{"compound": "amorphous In-Ga-Zn-O (In:Ga:Zn = 3:2:1)", "system": "O atom (of a hydroxyl; neighbours Ga at 1.93 Å (which has 4 O), In at 2.33 Å (6 O), In at 2.60 Å (6 O); H at 0.973 Å; 0.97 Å from the defect) at interstitial H (charge +1; as a hydroxyl; nearest metals Ga at 2.4 Å, Zn at 2.7 Å, In at 2.7 Å, Ga at 2.8 Å and In at 3.2 Å), spectrum broadened by 1 eV, photon energies calibrated using the experimental ZnO peak", "method": "LAK with a full core hole on r2SCAN geometries", "remark": "not checked against measurements; a learned potential made the glass", "O K-edge XAS peak cross-section (1st of 4 peaks) [Mb]": 1.49, "σ_abs at O K-edge peak 2 of 4 [Mb]": 1.13, "O K-edge absorption cross section at the 3rd of 4 peaks [Mb]": 0.34, "photoabsorption cross-section σ at O K-edge peak 4 of 4 [Mb]": 0.37}
{"compound": "amorphous In-Ga-Zn oxide (In:Ga:Zn = 1:1:4)", "system": "O atom (neighbours Zn at 1.93 Å (which has 4 O), Zn at 1.97 Å (4 O), Zn at 2.01 Å (5 O), Zn at 2.01 Å (4 O)), defect-free, quenched sample 5, 1 eV broadening, energy scale calibrated to ZnO's measured peak", "method": "r2SCAN with half a core hole", "remark": "not checked against measurements; a learned potential made the glass", "O K-edge XAS peak cross-section (1st of 3 peaks) [Mb]": 0.75, "σ_abs at O K-edge peak 2 of 3 [Mb]": 0.92, "O K-edge absorption cross section at the 3rd of 3 peaks [Mb]": 0.99}
{"compound": "amorphous ternary oxide containing gallium and zinc in a mole ratio of 1 to 5", "system": "O atom (neighbours Zn at 1.84 Å (which has 4 O), Zn at 1.98 Å (4 O), Zn at 1.99 Å (4 O), Zn at 2.09 Å (4 O)), non-defective cell, melt-quench realization 5, spectrum broadened by 1 eV, photon energies calibrated using the experimental ZnO peak", "method": "r2SCAN with half a core hole", "remark": "not checked against measurements; a learned potential made the glass", "O K-edge XAS peak cross-section (1st of 3 peaks) [Mb]": 1.20, "σ_abs at O K-edge peak 2 of 3 [Mb]": 0.82, "O K-edge absorption cross section at the 3rd of 3 peaks [Mb]": 0.49}
{"compound": "amorphous ternary oxide containing indium and gallium in a mole ratio of 1 to 2", "system": "O atom (neighbours Ga at 1.79 Å (which has 4 O), Ga at 1.97 Å (5 O), In at 2.11 Å (6 O)), non-defective cell, melt-quench realization 7, spectrum broadened by 1 eV, photon energies calibrated using the experimental ZnO peak", "method": "r2SCAN with half a core hole", "remark": "not checked against measurements; a learned potential made the glass", "O K-edge XAS peak cross-section (1st of 4 peaks) [Mb]": 1.06, "σ_abs at O K-edge peak 2 of 4 [Mb]": 1.06, "O K-edge absorption cross section at the 3rd of 4 peaks [Mb]": 0.83, "photoabsorption cross-section σ at O K-edge peak 4 of 4 [Mb]": 0.55}
{"compound": "amorphous InGaZnO4 quenched at 3 K/ps", "system": "mean spectrum of 8 random O atoms, non-defective cell, melt-quench realization 6, spectrum broadened by 1 eV, photon energies calibrated using the experimental ZnO peak", "method": "r2SCAN with a full core hole", "remark": "not checked against measurements; a learned potential made the glass", "σ_abs at the only O K-edge peak [Mb]": 0.93}
{"compound": "amorphous In-Ga-Zn oxide (In:Ga:Zn = 3:1:1)", "system": "O atom (neighbours Ga at 1.82 Å (which has 4 O), Ga at 1.89 Å (5 O), In at 2.25 Å (6 O)), defect-free, quenched sample 7, 1 eV broadening, energy scale calibrated to ZnO's measured peak", "method": "r2SCAN with a full core hole", "remark": "not checked against measurements; a learned potential made the glass", "O K-edge XAS peak cross-section (1st of 3 peaks) [Mb]": 1.08, "σ_abs at O K-edge peak 2 of 3 [Mb]": 0.79, "O K-edge absorption cross section at the 3rd of 3 peaks [Mb]": 0.75}
{"compound": "amorphous In-Ga-Zn-O (In:Ga:Zn = 2:3:1)", "system": "O atom (neighbours Ga at 1.85 Å (which has 5 O), Ga at 1.87 Å (5 O), In at 2.21 Å (5 O)), non-defective cell, melt-quench realization 8, spectrum broadened by 1 eV, photon energies calibrated using the experimental ZnO peak", "method": "r2SCAN with a full core hole", "remark": "not checked against measurements; a learned potential made the glass", "O K-edge XAS peak cross-section (1st of 3 peaks) [Mb]": 0.94, "σ_abs at O K-edge peak 2 of 3 [Mb]": 1.31, "O K-edge absorption cross section at the 3rd of 3 peaks [Mb]": 0.31}
{"compound": "amorphous In-Zn oxide (In:Zn = 1:2)", "system": "O atom (neighbours Zn at 1.97 Å (which has 4 O), In at 2.10 Å (6 O), In at 2.14 Å (5 O), In at 2.40 Å (6 O)), defect-free, quenched sample 1, 1 eV broadening, energy scale calibrated to ZnO's measured peak", "method": "LAK with a full core hole on r2SCAN geometries", "remark": "not checked against measurements; a learned potential made the glass", "O K-edge XAS peak cross-section (1st of 3 peaks) [Mb]": 0.95, "σ_abs at O K-edge peak 2 of 3 [Mb]": 0.84, "O K-edge absorption cross section at the 3rd of 3 peaks [Mb]": 0.40}
{"compound": "amorphous ternary oxide containing indium and gallium in a mole ratio of 1 to 5", "system": "O atom (neighbours Ga at 1.82 Å (which has 4 O), Ga at 1.89 Å (5 O), Ga at 2.04 Å (5 O)), defect-free melt-quenched model 3, after rearrangement to a lower-energy configuration, 1 eV broadening, energies calibrated against the measured peak of ZnO", "method": "LAK with a full core hole on r2SCAN geometries", "remark": "not checked against measurements; a learned potential made the glass", "O K-edge XAS peak cross-section (1st of 3 peaks) [Mb]": 1.32, "σ_abs at O K-edge peak 2 of 3 [Mb]": 0.69, "O K-edge absorption cross section at the 3rd of 3 peaks [Mb]": 0.65}
{"compound": "amorphous ternary oxide containing indium and gallium in a mole ratio of 2 to 1", "system": "O atom (of a hydroxyl; neighbours In at 2.17 Å (which has 6 O), In at 2.19 Å (6 O), In at 2.24 Å (6 O); H at 1.013 Å; 1.01 Å from the defect) at interstitial H (charge +1; as a hydroxyl; nearest metals In at 2.4 Å, In at 2.6 Å, In at 2.7 Å, In at 2.7 Å and Ga at 2.9 Å), spectrum broadened by 1 eV, photon energies calibrated using the experimental ZnO peak", "method": "r2SCAN with a full core hole", "remark": "not checked against measurements; a learned potential made the glass", "O K-edge XAS peak cross-section (1st of 4 peaks) [Mb]": 0.71, "σ_abs at O K-edge peak 2 of 4 [Mb]": 1.17, "O K-edge absorption cross section at the 3rd of 4 peaks [Mb]": 1.21, "photoabsorption cross-section σ at O K-edge peak 4 of 4 [Mb]": 0.30}
{"compound": "amorphous In-Ga-Zn oxide (In:Ga:Zn = 4:1:1)", "system": "O atom (neighbours Zn at 1.99 Å (which has 4 O), In at 2.14 Å (5 O), In at 2.23 Å (6 O), In at 2.34 Å (6 O)), defect-free, quenched sample 6, 1 eV broadening, energy scale calibrated to ZnO's measured peak", "method": "LAK with a full core hole on r2SCAN geometries", "remark": "not checked against measurements; a learned potential made the glass", "O K-edge XAS peak cross-section (1st of 4 peaks) [Mb]": 0.89, "σ_abs at O K-edge peak 2 of 4 [Mb]": 0.89, "O K-edge absorption cross section at the 3rd of 4 peaks [Mb]": 0.60, "photoabsorption cross-section σ at O K-edge peak 4 of 4 [Mb]": 0.34}
{"compound": "amorphous ternary oxide containing indium and zinc in a mole ratio of 5 to 1", "system": "O atom (neighbours In at 2.10 Å (which has 5 O), In at 2.13 Å (6 O), Zn at 2.14 Å (5 O), In at 2.18 Å (5 O)), non-defective cell, melt-quench realization 7, spectrum broadened by 1 eV, photon energies calibrated using the experimental ZnO peak", "method": "LAK with a full core hole on r2SCAN geometries", "remark": "not checked against measurements; a learned potential made the glass", "O K-edge XAS peak cross-section (1st of 4 peaks) [Mb]": 0.91, "σ_abs at O K-edge peak 2 of 4 [Mb]": 0.81, "O K-edge absorption cross section at the 3rd of 4 peaks [Mb]": 0.70, "photoabsorption cross-section σ at O K-edge peak 4 of 4 [Mb]": 0.46}